## Co3Zn2 [#166], AFM, alternating (11-20) planes
PBE results
net spin moment: 0.00 μ_B/atom

## MnFePt6 [#123], +1% isotropic strain within the (001) plane
PBE results
net spin moment: 1.10 μ_B/atom

## MnS [P63/mmc], at 5 GPa
PBEsol results
net spin moment: 0.00 μ_B/atom

## MnNi [#38], uniaxial strain ∥ [010]: +2%
PBEsol results
net spin moment: 0.00 μ_B/atom

## VSnPtSe6 [#156], +1% isotropic strain within the (0001) plane
PBEsol results
net spin moment: 0.14 μ_B/atom

## ReFeAs [#189]
r2SCAN results
net spin moment: 0.29 μ_B/atom

## GdY3Ni4Sb4 [#215]
PBEsol results
net spin moment: 0.58 μ_B/atom

## Co [Fm-3m]
PBE results
net spin moment: 1.61 μ_B/atom
measured: saturation moment per atom 1.7 μB (fcc, bulk phase value)

## ErVC2 [#166], with the lattice vectors of ErNbC2
r2SCAN results
remark: doubtful: the cell isn't fully relaxed
net spin moment: 0.71 μ_B/atom

## Hf2Ti2VN5 [#44]
PBEsol results
net spin moment: 0.03 μ_B/atom

## KTl6VO6 [#166]
r2SCAN results
net spin moment: 0.00 μ_B/atom

## Mn2SeTe [P-6m2]
revPBE results
net spin moment: 0.00 μ_B/atom

## RuCoPdNi [#47], +3% isotropic strain within the (001) plane
PBEsol results
net spin moment: 1.07 μ_B/atom

## CoFeNi2 [#99], uniaxial strain ∥ [001]: +1%
PBE results
net spin moment: 1.38 μ_B/atom

## Mn2FeCo [Pmmm], +0.5% biaxial strain in the (001) plane
LDA results
net spin moment: 1.55 μ_B/atom

## HfNbTi2O8 [#6], sheared by +3.6% between the [100] and [010] axes
revTPSS results
net spin moment: 0.06 μ_B/atom